AsGa, C–Si defect pair (C_As–Si_Ga), charge 0, atom: C with 1 Si at 1.90 Å and 3 Ga at 2.10 Å, part of the defect; HSE06 ΔSCF on r2SCAN geometries (remark: such values missed their lab check; one k-point can split like atoms by about 0.3 eV); C 1s core-level binding energy shift relative to substitutional C on the As site in charge state -1 0.62 eV
gas-phase formation of ZrCl2I2 and HCl from ZrCl3I and HI by protonolysis; ωB97M-V//ωB97X-D3(BJ) (remark: this method missed its lab check on transition metals' reaction enthalpies); Δ_rH(298 K) 16.5 kJ mol⁻¹; reaction Gibbs energy Δ_rG at 100 °C and 1 bar 17.4 kJ mol⁻¹; reaction Gibbs energy Δ_rG at 200 °C and 1 bar 17.9 kJ mol⁻¹; reaction Gibbs energy Δ_rG at 300 °C and 1 bar 18.5 kJ mol⁻¹; reaction Gibbs energy Δ_rG at 400 °C and 1 bar 19.1 kJ mol⁻¹
NH3(ad) → NH2(ad) + H(ad) on EtCp/Rh(211) (EtCp precoverage 1.7 × 10¹⁴ cm⁻²), surface cell area 1.78 nm²; harmonic transition-state theory on r2SCAN+rVV10//rev-vdW-DF2 (remark: the same calculation in rev-vdW-DF2 missed its lab check on clean surfaces' barriers; any barrier to entering the layer is left out; the slab's lower magnetic state isn't used); log10 γ (reaction probability per gas-phase collision with the surface, no blocking by the layer, 300 °C) -0.8
amorphous In-Ga mixed oxide with a molar In-to-Ga ratio of 3:1, Ga atom (neighbours O at 1.86, 1.88, 1.90, 2.00 and 2.15 Å; nearest metal Ga at 2.96 Å; 2.19 Å from the defect) at an O vacancy (charge +2; the missing O was bonded to 3 In and 1 Ga; nearest metals In at 2.0 Å, In at 2.0 Å, Ga at 2.2 Å, In at 2.6 Å and Ga at 3.7 Å); DFT-r2SCAN (remark: such values missed their lab check; a learned potential made the glass; the sign means little, as η is near 1); C_Q (e²qQ/h) of ⁷¹Ga 13.2 MHz; quadrupolar asymmetry parameter η_Q 0.97